{"compound": "Mg3Si5As6", "space_group": "R3", "method": "r²SCANh", "computed band gap [eV]": 2.0}